Calculations on the gas-phase silylation Rh(CH2CHCH2)(CO)2 + SiH4 → Rh(SiH3)(CO)2 + CH3CHCH2 with CCSD(T)//ωB97X-D3(BJ) (remark: not checked against measurements; its basis overbinds saddles with such heavy atoms, so the barrier is probably too low) yield a TS enthalpy at 298 K relative to separated reactants (singlet pathway, step 2 of 2) of 44.8 kJ/mol.
With ωB97M-V//ωB97X-D3(BJ), we obtain for the gas-phase reaction between MoO₂Cl₂ and HCHO yielding the addition product Mo(HCOO)(OH)Cl₂ (remark: not checked against measurements) a TS enthalpy at 298 K relative to separated reactants (singlet pathway, step 1 of 2) of 70.2 kJ/mol.
Calculations on the gas-phase protolysis Ni(acac)2 + N2H4 → Ni(NH2NH)(acac) + Hacac (Hacac: acetylacetone (enol), acac: acetylacetonate) with PW6B95-D3(BJ)//ωB97X-D3(BJ) (ωB97X-V for some structures) (remark: the same calculation in ωB97M-V missed its lab check on activation energies; a ground state's spin is unsure; spin-contaminated) yield a TS enthalpy at 298 K relative to separated reactants (singlet pathway, step 2 of 2) of 44.9 kJ/mol.
With PW6B95-D3(BJ)//ωB97X-D3(BJ), we obtain for the gas-phase protolysis Pt(MeCp)(CH3)3 + HI → Pt(MeCp)(CH3)2I + CH4 (remark: the same calculation in ωB97M-V missed its lab check on activation energies) a TS enthalpy at 298 K relative to separated reactants (singlet pathway, step 2 of 2) of 60.0 kJ/mol.
With ωB97M-V//ωB97X-D3(BJ), we obtain for the gas-phase ligand exchange Ru(EtCp)(dmpd) + AlH3 → RuH(dmpd) + AlH2(EtCp) (dmpd: 2,4-dimethylpentadienyl) (remark: not checked against measurements; one step's saddle wasn't found in DFT) a TS enthalpy at 298 K relative to separated reactants (singlet pathway, step 1 of 2) of 46.7 kJ/mol.
Calculations on the gas-phase oxidative addition CoCp(CO) + H2 → CoH2Cp(CO) with r2SCAN-D4//ωB97X-D3(BJ) (remark: the same calculation in ωB97M-V missed its lab check on activation energies) yield a TS enthalpy at 298 K relative to separated reactants (singlet pathway, step 2 of 2) of -61.5 kJ/mol.
Calculations on the bimolecular gas-phase exchange GeCl₄ + AlH₃ → GeHCl₃ + AlH₂Cl with PBE0-D3(BJ)//ωB97X-D3(BJ) (remark: not checked against measurements; part of the path wasn't followed, so the barrier may be higher) yield an enthalpy of activation at 298 K measured from the separated reactants along the singlet path of -17.5 kJ/mol.
With ωB97M-V//ωB97X-D3(BJ), we obtain for the gas-phase reaction between MoO₂Br₂ and BH₃ yielding the addition product MoH(O)(BH₂O)Br₂ (remark: not checked against measurements) a TS enthalpy at 298 K relative to separated reactants (singlet pathway, step 2 of 2) of -60.4 kJ/mol.
Calculations on the bimolecular gas-phase exchange Rh(CH₂CHCH₂)(CO)₂ + Al(CH₃)₃ → Rh(CH₃)(CO)₂ + Al(CH₂CHCH₂)(CH₃)₂ with PW6B95-D3(BJ)//ωB97X-D3(BJ) (remark: not checked against measurements) yield a TS enthalpy at 298 K relative to separated reactants (singlet pathway, step 1 of 2) of 24.9 kJ/mol.
Calculations on the gas-phase reaction NH3 + Si(OH)3(Si(OH)3) → SiH(OH)3 + Si(OH)3(NH2) (second reactant: a molecular model of an oxygen vacancy, which is an Si-Si bond; surface modeled: silica) with PW6B95-D3(BJ)//ωB97X-D3(BJ) (remark: not checked against measurements; another of the model's groups binds in the highest saddle, which may lie too low; one step's saddle wasn't found in DFT) yield a TS enthalpy at 298 K relative to separated reactants (singlet pathway, step 1 of 2) of 79.6 kJ/mol.
Calculations on the abstraction HfI₄(g) + CH₃(g) → HfI₃(g) + CH₃I(g) with PW6B95-D3(BJ)//ωB97X-D3(BJ) (remark: the same calculation in ωB97M-V missed its lab check on activation energies; the saddle lies below the separated products; part of the path wasn't followed, so the barrier may be higher; strong spin-orbit coupling is left out) yield a transition-state enthalpy at 298 K (relative to the separated reactants, doublet path) of 45.4 kJ/mol.
Calculations on the gas-phase silylation Ru(MeCp)2 + SiH4 → Ru(MeCp)(SiH3) + MeCpH (MeCpH: 1-methylcyclopentadiene) with PW6B95-D3(BJ)//ωB97X-D3(BJ) (remark: not checked against measurements) yield a TS enthalpy at 298 K relative to separated reactants (singlet pathway, step 1 of 2) of 141.4 kJ/mol.
Calculations on the gas-phase silylation Rh(hfac)(CO)2 + Si2H6 → Rh(SiH3)(CO)2 + SiH3OC(CF3)(CHC(CF3)(O)) (hfac: hexafluoroacetylacetonate) with r2SCAN-D4//ωB97X-D3(BJ) (remark: not checked against measurements) yield a TS enthalpy at 298 K relative to separated reactants (singlet pathway, step 1 of 2) of 61.6 kJ/mol.
Calculations on the bimolecular gas-phase exchange WO₂Cl₂ + AlH₃ → WH(O)₂Cl + AlH₂Cl with r2SCAN-D4//ωB97X-D3(BJ) (remark: not checked against measurements) yield a TS enthalpy at 298 K relative to separated reactants (singlet pathway, step 2 of 2) of -84.9 kJ/mol.
Calculations on the gas-phase ligand exchange Ru(EtCp)2 + Al(CH3)3 → Ru(EtCp)(CH3) + Al(EtCp)(CH3)2 with r2SCAN-D4//ωB97X-D3(BJ) (remark: not checked against measurements) yield a TS enthalpy at 298 K relative to separated reactants (singlet pathway, step 2 of 2) of 184.9 kJ/mol.
With ωB97M-V//ωB97X-D3(BJ), we obtain for the formation of Co(SiH₃)₂(CO)₂(NO) from Co(CO)₂(NO) and Si₂H₆ by gas-phase oxidative addition (remark: this method missed its lab check on activation energies; spin-contaminated) a TS enthalpy at 298 K relative to separated reactants (singlet pathway, step 1 of 2) of -2.6 kJ/mol.
With CCSD(T)//ωB97X-D3(BJ), we obtain for the gas-phase oxidative addition Ru(CO)3 + CH3CH2I → Ru(C2H5)I(CO)3 (remark: the same calculation in ωB97M-V missed its lab check on activation energies; a lower saddle may exist; part of the path wasn't followed, so the barrier may be higher; backside and radical paths weren't searched; its basis overbinds saddles with such heavy atoms, so the barrier is probably too low) an enthalpy of activation at 298 K measured from the separated reactants along the singlet path of -90.8 kJ/mol.
With r2SCAN-D4//ωB97X-D3(BJ), we obtain for the gas-phase oxidative addition NbCp(CO)3 + SiH4 → NbH(SiH3)Cp(CO)3 (remark: the same calculation in ωB97M-V missed its lab check on activation energies) a TS enthalpy at 298 K relative to separated reactants (singlet pathway, step 2 of 2) of -81.2 kJ/mol.
Calculations on the gas-phase ligand exchange Ru(MeCp)2 + AlH3 → RuH(MeCp) + AlH2(MeCp) with ωB97M-V//ωB97X-D3(BJ) (remark: not checked against measurements) yield a TS enthalpy at 298 K relative to separated reactants (singlet pathway, step 1 of 2) of 70.6 kJ/mol.
Calculations on the gas-phase silylation RuCp2 + SiH4 → Ru(SiH3)Cp + CpH with PW6B95-D3(BJ)//ωB97X-D3(BJ) (remark: not checked against measurements) yield a TS enthalpy at 298 K relative to separated reactants (singlet pathway, step 1 of 2) of 147.7 kJ/mol.
Calculations on the formation of RhH₂(CH₂CHCH₂)(CO)₂ from Rh(CH₂CHCH₂)(CO)₂ and H₂ by gas-phase oxidative addition with ωB97M-V//ωB97X-D3(BJ) (remark: this method missed its lab check on activation energies) yield a TS enthalpy at 298 K relative to separated reactants (singlet pathway, step 2 of 2) of 42.2 kJ/mol.
With ωB97M-V//ωB97X-D3(BJ), we obtain for the protonolysis reaction MoO₂Br₂(g) + N₂H₄(g) → MoO₂(NH₂NH)Br(g) + HBr(g) (remark: this method missed its lab check on activation energies) a TS enthalpy at 298 K relative to separated reactants (singlet pathway, step 1 of 2) of 3.2 kJ/mol.
With PBE0-D3(BJ)//ωB97X-D3(BJ), we obtain for the gas-phase reaction HN(CH3)2 + SiCl(OSiH3)3 → HCl + Si(OSiH3)3(N(CH3)2) (second reactant: a molecular model of a chloride; surface modeled: silica) (remark: not checked against measurements) a TS enthalpy at 298 K relative to separated reactants (singlet pathway, step 2 of 2) of -20.6 kJ/mol.
With PBE0-D3(BJ)//ωB97X-D3(BJ), we obtain for the bimolecular gas-phase exchange TiF₄ + BCl₃ → TiClF₃ + BCl₂F (remark: not checked against measurements; part of the path wasn't followed, so the barrier may be higher) an enthalpy of activation at 298 K measured from the separated reactants along the singlet path of 18.6 kJ/mol.
With PW6B95-D3(BJ)//ωB97X-D3(BJ), we obtain for the gas-phase reaction WF6 + Si(NH2)4 → W(NH2)F5 + SiF(NH2)3 (second reactant: a molecular model of an amino group; surface modeled: silicon nitride) (remark: not checked against measurements; part of the path wasn't followed, so the barrier may be higher) an enthalpy of activation at 298 K measured from the separated reactants along the singlet path of 25.8 kJ/mol.
Calculations on the gas-phase reaction Hf(CH3O)3Cp + Si(NH2)4 → Hf(CH3O)2(NH2)Cp + Si(NH2)3(OCH3) (second reactant: a molecular model of an amino group; surface modeled: silicon nitride) with ωB97M-V//ωB97X-D3(BJ) (remark: not checked against measurements; another of the model's groups binds in the highest saddle, which may lie too low) yield a TS enthalpy at 298 K relative to separated reactants (singlet pathway, step 2 of 2) of -24.5 kJ/mol.
Calculations on the gas-phase reaction CoCp(CO)2 + Si(CH3)(OSiH3)3 → Co(CH3)(CO)2 + Si(OSiH3)3(cyclo[CHCHCHCHCH]) (second reactant: a molecular model of a methyl; surface modeled: a low-k organosilicate) with PBE0-D3(BJ)//ωB97X-D3(BJ) (remark: not checked against measurements) yield a TS enthalpy at 298 K relative to separated reactants (singlet pathway, step 2 of 2) of 252.1 kJ/mol.
Calculations on the gas-phase ligand exchange RhCl(CO)2 + SiH2Cl2 → RhH(CO)2 + SiHCl3 with CCSD(T)//ωB97X-D3(BJ) (remark: not checked against measurements; its basis overbinds saddles with such heavy atoms, so the barrier is probably too low) yield a TS enthalpy at 298 K relative to separated reactants (singlet pathway, step 2 of 2) of -50.1 kJ/mol.
Calculations on the gas-phase reaction Hf(CH3O)(MeCp)2(CH3) + cyclo[NHSiH2NHSiH2] → Hf(NHSiH2NHSiH2OCH3)(MeCp)2(CH3) (second reactant: a molecular model of a silazane ring of two Si; surface modeled: silicon nitride) with ωB97M-V//ωB97X-D3(BJ) (remark: not checked against measurements; a structure keeps a stray imaginary mode) yield a TS enthalpy at 298 K relative to separated reactants (singlet pathway, step 2 of 2) of -68.2 kJ/mol.
With r2SCAN-D4//ωB97X-D3(BJ), we obtain for the gas-phase reaction between MoO₂Cl₂ and NH₃ yielding the addition product Mo(NH₂O)(OH)Cl₂ (remark: not checked against measurements; spin-contaminated; part of the path wasn't followed, so the barrier may be higher) a TS enthalpy at 298 K relative to separated reactants (singlet pathway, step 1 of 2) of 256.8 kJ/mol.
With PBE0-D3(BJ)//ωB97X-D3(BJ), we obtain for the gas-phase oxygen transfer Ir(acac)(CO)2 + N2O → IrO(acac)(CO)2 + N2 (acac: acetylacetonate) (remark: the same calculation in ωB97M-V missed its lab check on activation energies) a TS enthalpy at 298 K relative to separated reactants (singlet pathway, step 1 of 2) of 188.0 kJ/mol.
With ωB97M-V//ωB97X-D3(BJ), we obtain for the gas-phase ligand exchange Ir(acac)(cod) + AlH3 → IrH(cod) + AlH2(acac) (acac: acetylacetonate, cod: 1,5-cyclooctadiene) (remark: not checked against measurements) a TS enthalpy at 298 K relative to separated reactants (singlet pathway, step 2 of 2) of -172.0 kJ/mol.